DFT results

Within PBEsol ΔSCF on r²SCAN geometries, a Si_Ga center in beta-gallium oxide in C2/m (charge +1, on the Ga site with 4 O at 1.84 to 1.87 Å, atom: Ga with 4 O at 1.83 to 1.89 Å, 3.0 Å from the defect) (remark: such values missed their lab check, which had only other elements) is found to have a core-level Ga 2p binding-energy shift (relative to the same site in the perfect crystal) of 0.54 eV and a core-level Ga 2p binding-energy shift (relative to the mean over Ga's sites in the perfect crystal) of 0.61 eV.
Within PBEsol, the Σ3(55-7)/(-1-13)[1-10] asymmetric tilt GB in diamond cubic C (remark: not checked against measurements; a lower structure may exist; may depend on the cell's size) is found to have a work of separation of 8.74 J/m².